DFT results

With r2SCAN+SOC, we obtain for a Va<sub>N</sub><sup>0</sup> center (next to 5 Ti) in TiNbCN (space group #187) (36-atom cell, from the pure elements) an E<sub>f</sub> of 3.49 eV.

With r2SCAN, we obtain for a Va<sub>Cu</sub><sup>0</sup> center (site 3 of 3) in Ca<sub>2</sub>Cu<sub>4</sub>AlGe<sub>3</sub> (space group #115) (30-atom cell, from the pure elements) an E<sub>f</sub> of 0.99 eV.